According to r²SCAN, dimolybdenum nitride [Pbcn] has a bandwidth of hyperbolic dispersion of 0.00 eV. According to r²SCAN, B4 Ta1 V2 [Immm] has a bandwidth of hyperbolic dispersion of 0.00 eV. At the r²SCAN level, Al1 Cu1 Ni2 [P4/mmm] shows a bandwidth of hyperbolic dispersion of 0.00 eV. According to r²SCAN, Ag2 La1 Pd1 [Cmcm] has a bandwidth of hyperbolic dispersion of 0.00 eV. At the r²SCAN level, Ru1 Sb2 U1 [P4/nmm] shows a bandwidth of hyperbolic dispersion of 0.00 eV. According to r²SCAN, VIr5 [Cmmm] has a bandwidth of hyperbolic dispersion of 0.00 eV. According to r²SCAN, Lu1 Ni4 P2 [P4₂/mnm] has a bandwidth of hyperbolic dispersion of 0.00 eV. At the r²SCAN level, Au2 Mg1 Pt1 [P4/mmm] shows a bandwidth of hyperbolic dispersion of 0.00 eV.